With revPBE, we obtain for InGa2Bi3 (space group P3m1) (remark: doubtful) an average DOS within approximately ±0.4 eV of the Fermi level of 0.136 states/eV per atom.
Calculations on rhombohedral BiSbSe<sub>2</sub>Te (space group R3m, rhombohedral) with PET-OMat-S+D3(BJ) (machine-learned potential) yield a mean atomic volume of 29.0 Å3/atom.
With LAK, we obtain for rhombohedral VCrTe<sub>3</sub> (space group R-3, rhombohedral) (remark: doubtful: it includes the strain energy of another functional's geometry) an E<sub>mix</sub> (ref. V<sub>2</sub>Te<sub>3</sub> and Cr<sub>2</sub>Te<sub>3</sub>, both R-3) of 28.95 meV/atom.
Calculations on trigonal MgCdS<sub>2</sub> (space group P3m1, trigonal) with HSE06 yield a theoretical E<sub>g</sub>^dir of 2.963 eV.
Calculations on a neutral Sn vacancy (site 5 of 11) in Os3Sn15O14 (space group Cm) (32-atom cell) with r²SCAN yield an average nearest-neighbor outward relaxation at the defect site of 0.204 Å and a largest displacement of a host atom of 0.439 Å.
With GGA-PBE, we obtain for a neutral Ge vacancy defect (site 5 of 5) in hexagonal Ge<sub>5</sub>Si (space group P6<sub>3</sub>mc, hexagonal) (Ge-rich case, periodic cell with 48 atoms) an E<sub>f</sub> of 2.20 eV.
With GGA-PBE, we obtain for the (11-20) surface of PbCdSeTe (space group R3m) (4.4 Å film) an electron affinity of 3.22 eV.
Calculations on the (110) surface of tetragonal TaNbC<sub>2</sub> (space group P4/mmm, tetragonal) (8.9 Å thick layer) with GGA-PBEsol yield a surface energy of 1.77 J/m².
Calculations on the (11-20) surface of PbCdTe2 (space group R-3m) (6.6 Å film) with WC (remark: doubtful: it includes the strain energy of another functional's geometry) yield a surface energy of 0.44 J/m².
With r²SCAN, we obtain for the (11-20) surface of trigonal InAlSb<sub>2</sub> (space group P3m1, trigonal) (4.5 Å thick layer) a valence band maximum below the vacuum level of 5.41 eV.
Calculations on a neutral N vacancy defect (next to 2 Ge and 1 Si) in hexagonal Ge<sub>3</sub>Si<sub>3</sub>N<sub>8</sub> (space group P-6, hexagonal) (periodic cell with 28 atoms) with GGA-PBEsol yield an average nearest-neighbor outward relaxation at the defect site of 0.127 Å and a largest displacement of a host atom of 0.795 Å.
Calculations on the (001) surface of orthorhombic Hf<sub>2</sub>TiC<sub>3</sub> (space group Immm, orthorhombic) (9.6 Å thick layer) with r²SCAN (remark: doubtful: it includes the strain energy of another functional's geometry) yield a surface energy of 3.78 J/m².
With optB88-vdW, we obtain for a sheet of CuCrBr4 (space group P2/m) (2 layers) a magnetic moment of 0.50 μB/atom.
With PET-MAD-S 1.6 (machine-learned potential), we obtain for a neutral Pd-on-Se antisite in pyrite palladium diselenide (Pd-rich case, periodic cell with 24 atoms) an E<sub>f</sub> of 0.49 eV.
Calculations on an ultrathin sheet of monoclinic AlB<sub>5</sub>N<sub>6</sub> (space group Cm, monoclinic) (layer number N = 1) with HSE06@PBE yield a theoretical E<sub>g</sub>^dir of 4.691 eV.
With GGA-PBEsol, we obtain for orthorhombic B<sub>2</sub>PN (space group Pmc2<sub>1</sub>, orthorhombic) a mass density of 3.223 g cm⁻³, an average nearest-neighbor distance of 1.690 Å, an average distance between N and its 4 nearest neighbours of 1.641 Å and an average distance between P and its 4 nearest neighbours of 1.923 Å.
Calculations on Ge3C (space group P3m1) with GGA-PBEsol yield a mass density of 5.595 g cm⁻³, an average nearest-neighbor distance of 2.145 Å and an average distance between C and its 4 nearest neighbours of 2.117 Å.
Calculations on F incorporated on the O sublattice (next to 1 Pt and 2 Ru) in orthorhombic RuPtO<sub>4</sub> (space group Cmmm, orthorhombic) (on 1 of 16 sublattice sites) with GGA-PBEsol yield a lattice parameter along the a axis of 6.355 Å, a length of lattice vector b of 6.421 Å, a c of 3.150 Å, a ⟨d⟩ from the doped site to its 3 NNs of 2.086 Å and a volume change per atom of 1.238 %.
Calculations on the (10-11) surface of rhombohedral RhCo (space group R-3m, rhombohedral) (4.5 Å thick layer) with GGA-PBEsol yield an average nearest-neighbor distance of 2.429 Å, a film thickness (nucleus to nucleus) of 3.675 Å and a min. internuclear distance of 2.360 Å.
Calculations on a neutral S vacancy in TaWSSe3 (space group P3m1) (24-atom cell) with rev-vdW-DF2 (remark: doubtful) yield an average DOS within approximately ±0.4 eV of the Fermi level of 0.256 states/eV per atom.
With PBE+D4, we obtain for the (11-20) surface of trigonal MgZnSe<sub>2</sub> (space group P3m1, trigonal) (6.1 Å thick layer) a valence band maximum below the vacuum level of 5.93 eV.
With r²SCAN+D3(BJ), we obtain for the (0001) surface of hexagonal lithium bismuthide (space group P6<sub>3</sub>/mmc, hexagonal) (12.8 Å thick layer) a valence band maximum below the vacuum level of 3.13 eV. When Li3Bi (Fm-3m) is measured, the ionisation energy is 3.6 eV (photoemissive threshold).
With PBE+D3(BJ), we obtain for an ultrathin sheet of monoclinic TiVS<sub>4</sub> (space group P2/m, monoclinic) (layer number N = 1) an energy of cleavage of 0.59 J/m².
Calculations on the (11-20) surface of trigonal Si<sub>2</sub>GeSn (space group P3m1, trigonal) (H-terminated 6.2 Å slab) with LDA yield a valence band maximum below the vacuum level of 5.21 eV.
With SevenNet-l3i5 (machine-learned potential), we obtain for the (11-20) surface of trigonal CdHgTe<sub>2</sub> (space group P3m1, trigonal) (11.5 Å thick layer) a surface energy of 0.10 J/m².
With GGA-PBE, we obtain for monoclinic MgCdZn<sub>2</sub>SeTe<sub>3</sub> (space group Pm, monoclinic) a m<sub>e</sub>* of 0.10 m_e.
With GGA-PBE, we obtain for the (11-20) surface of CaZrBi2 (space group R-3m) (8.6 Å film) an average DOS within approximately ±0.2 eV of the Fermi level of 0.301 states/eV per atom.
With GGA-PBE, we obtain for cubic Zr<sub>4</sub>CN<sub>3</sub> (space group Pm-3m, cubic) a mass density of 7.045 g cm⁻³, an average nearest-neighbor distance of 2.311 Å, a lattice parameter along the a axis of 4.622 Å, an average distance between N and its 6 nearest neighbours of 2.311 Å and an average distance between C and its 6 nearest neighbours of 2.311 Å.
With GGA-PBE, we obtain for a neutral Bi vacancy (site 2 of 3) in PtBi2 (space group P31m) (27-atom cell) an average DOS within approximately ±0.4 eV of the Fermi level of 0.479 states/eV per atom.
With GGA-PBEsol, we obtain for zincblende cadmium selenide a theoretical E<sub>g</sub>^dir of 0.475 eV. Experimentally, it has a band gap of 1.7 eV (zincblende, 300 K).
With r²SCAN+rVV10, we obtain for tetragonal Zr<sub>2</sub>TiN<sub>3</sub> (space group I4/mmm, tetragonal) a theoretical bandgap of 0.00 eV.
With WC, we obtain for the (0001) surface of Pt2Rh (space group P-3m1) (20.4 Å film) (remark: doubtful: it includes the strain energy of another functional's geometry) a surface energy of 1.86 J/m².